TPSS run on ordered MgS0.5Te0.5 [I-42d] (remark: doubtful: it includes the strain energy of another functional's geometry) finished: formation energy = -1.19 eV/atom
PBEsol run on Ti4VGa5 [P4/mmm] finished: formation energy = -0.46 eV/atom